- ThPuBr6 (#148): r2SCAN+rVV10 Pu-projected spin moment magnitude from a calculation with spin-orbit coupling 5.26 μ_B, total spin magnetic moment with spin-orbit coupling 5.84 μB per formula unit